Computed values

- SbAsSe3 (Pnma), neutral V_Sb, Sb-rich: r²SCAN+rVV10 energy of formation with atoms fixed at their unrelaxed positions 3.07 eV
- scheelite-type SrZnF4, Zn_i: DD-RSH-CAM (remark: further charges may be stable) (0/+2) charge transition level above the VBM 8.89 eV, (0/+2) charge transition level below the CBM 2.96 eV